Simulation summary

Compound & Space group & Functional & Remark & Result \\
\hline
Ba2MnTiO6 & Fm-3m & r2SCAN+U & without LO-TO splitting & top optical phonon 706 cm-1 \\
tetragonal zircon bismuth vanadate & #141 & r2SCAN+D4 & - & shear modulus 38 GPa; Young's modulus 104 GPa \\
indium sulfide (In$_2$S$_3$) & #70 & r²SCAN & - & shear modulus 31 GPa; Young's modulus 77 GPa \\
(110)-oriented rutile-type iridium oxide surface & - & r²SCAN & - & work function 6.02 eV \\
MnFe$_3$(PO$_4$)$_4$ & #7 & r2SCAN+U & - & energy of formation -2.23 eV/atom \\
Tl$_2$In & #11 & optB86b-vdW & - & density 10.06 g/cm³; energy above competing phases 5 meV/atom; states at Fermi level 0.44 per eV per atom \\
CaGa2N2 & R-3m & r²SCAN & - & mean linear thermal expansion at 300 K in the full quasi-harmonic approximation by r2SCAN 8.5 10⁻⁶/K; share of the positive part of the expansion at 300 K that modes with a negative Grüneisen parameter cancel, by r2SCAN 0.00 %; ratio of the lattice thermal conductivity to the linear expansion at 300 K in r2SCAN 2.72 MW/m \\
(100)-oriented Li$_2$CuVS$_4$ surface & #111 & r²SCAN & - & ionization energy 4.35 eV \\
ordered Ba$_{0.5}$Sr$_{0.5}$O & #166 & HSE06 & - & computed least direct gap 4.01 eV; density 5.59 g/cm³; energy above competing phases 23 meV/atom \\
MoTc$_2$ & #164 & r2SCAN+rVV10 & - & density 10.98 g/cm³; energy above competing phases 113 meV/atom; cohesive energy 6.32 eV/atom; states at Fermi level 1.03 per eV per atom \\
BaScSnWO$_5$N & #8 & r²SCAN & - & computed band gap 2.06 eV \\
bismuth oxide (Bi$_2$O$_3$) & #15 & r2SCANh & - & net moment 0.00 μB/atom \\
chalcopyrite cadmium silicon arsenide & - & r²SCAN & - & net moment 0.00 μB/atom \\
KBaSnNbO$_6$ & #216 & DD-r2SCANH with spin-orbit coupling & - & computed band gap 5.74 eV \\
V2SiO5 & Fddd & Boltzmann equation in r2SCAN+U & - & share of the lattice thermal conductivity that is tunnelling between modes at 300 K by the Boltzmann equation in r2SCAN+U 6.89 %; mean width of the phonons, as a share of their frequency, at 300 K by the Boltzmann equation in r2SCAN+U 1.43 % \\
Mg$_3$In$_2$GaAs$_3$Se$_3$ & #25 & HSE06 & - & volume 26.6 Å³/atom \\